DFT results

an O vacancy with added NH near the interface of SiO2 on the polar faces of 4H-SiC (0.7 Å into a-SiO2 from interface 2 (a-SiO2 on C-face (000-1) 4H-SiC)) was studied in HSE06 (remark: one site in one model; the defect moves or rebonds away from this site; its rebonding leaves an atom further out short of a bond; not checked against measurements), where its NH-radical binding energy (bound if >0), q = -2 before and after binding equals 4.74 eV. An O atom (bonded to 1 In, 1 Ga and 1 Zn; 3.09 Å from the defect) at an O vacancy holding one H (charge -1; as H on metal; the missing O was bonded to 2 Ga and 1 Zn; nearest metals Ga at 1.4 Å, Zn at 1.9 Å, Ga at 2.3 Å, Ga at 3.0 Å and Zn at 3.4 Å) in amorphous InGaZnO4 was studied in LAK on r2SCAN geometries (remark: such values missed their lab check; a learned potential made the glass; it may ionize in a larger cell; metals trap two of the electrons, and in HSE06 such forms are almost never as stable as charge +1), where its ¹⁷O quadrupolar coupling constant C_Q equals 3.63 MHz. A defect pair of an yttrium dopant on a zirconium site and an yttrium dopant on a hafnium site in ordered Hf0.5Zr0.5O2 (space group Pc, No. 7) (alloy with ordered site occupancies, energetically preferred defect structure taken separately for each charge) was studied in HSE06 (remark: not checked against measurements), where its minimum principal component of the elastic dipole tensor for q = 0 (positive = expansive) equals 13.8 eV, its intermediate principal elastic dipole component, charge 0 (sign convention: positive = expansive) equals 28.0 eV and its elastic dipole tensor, max. principal value (q = 0, > 0 for expansion) equals 31.5 eV. A Ga atom (bonded to 4 O; 4.00 Å from the defect) at an O vacancy holding one H (charge -1; as H on metal; the missing O was bonded to 3 Ga and 1 Zn; nearest metals Ga at 1.5 Å, Ga at 1.8 Å, Zn at 2.2 Å, Ga at 2.4 Å and Zn at 3.4 Å) in amorphous mixed oxide of indium, gallium and zinc in the atomic proportions 1:4:1 was studied in HSE06 on r2SCAN geometries (remark: such values missed their lab check; a learned potential made the glass; it may ionize in a larger cell; metals trap two of the electrons, and in HSE06 such forms are almost never as stable as charge +1), where its ⁷¹Ga quadrupolar coupling constant C_Q equals 19.1 MHz. The etch step (*O)(*Si)(*SiF)SiF + F2(g) → (*O)(*SiF)SiF2 + *SiF (F2 breaking the Si-Si back bond; O inserted in one of its back bonds) on fluorine-passivated Si(100)-2×1 surface with one fluorine atom on each dimer atom (A_cell = 1.18 nm²) was studied in r2SCAN+rVV10, where its zero-point energy difference, product minus isolated reactants equals 0.08 eV. Within r²SCAN, NbN (space group Fm-3m, No. 225) ((111) equi-biaxial tensile straining with free Poisson relaxation perpendicular to the plane) (remark: in r2SCAN the structure is unstable, or nearly so, even before it's strained) is found to have an in-plane normal stress σ_[1-10] at σ_max (+ for tension) of 35.1 GPa, an in-plane normal stress perpendicular to [1-10] at maximum stress (tension positive) of 35.1 GPa, a shortest Nb–N bond length at peak stress among bonds present in the unstrained crystal of 2.31 Å and a maximum Nb–N bond length at peak stress (bonds as defined in the unstrained crystal) of 2.31 Å. Within LAK on r2SCAN geometries, an O atom (of a hydroxyl; neighbours Ga at 1.93 Å (which has 5 O), Ga at 2.09 Å (4 O); H at 0.973 Å; 0.97 Å from the defect) at interstitial H (charge -1; as a hydroxyl; nearest metals Ga at 2.4 Å, Ga at 2.5 Å, Ga at 2.6 Å, Ga at 2.8 Å and Zn at 3.0 Å) in amorphous ternary oxide containing gallium and zinc in a mole ratio of 2 to 1 (remark: such values missed their lab check; a learned potential made the glass; metals trap two of the electrons; includes a lasting rearrangement of the glass) is found to have a ¹⁷O quadrupolar coupling constant C_Q of -5.93 MHz and an electric field gradient asymmetry parameter of 0.41. the reaction Co(acac)3* → Co(CH3C(O)CHC(CH2)O)(acac)2* + H* on Si-terminated CoSi2(111) precovered with 2.0 N(CH3)2 per nm² (1.49 nm² cell, acac: acetylacetonate) was studied in harmonic transition-state theory on optB88-vdW//rev-vdW-DF2 (remark: the same calculation in rev-vdW-DF2 missed its lab check on clean surfaces' barriers; may be too fast, as any rise to the separated fragments isn't counted), where its log10(kf/s⁻¹) at 200 °C equals -2.5, its log10(kf/s⁻¹) at 300 °C equals -0.2, its log10(kf/s⁻¹) at 400 °C equals 1.5 and its log10 γ (reaction probability per gas-phase collision with the surface, no blocking by the layer, 300 °C) equals -8.5.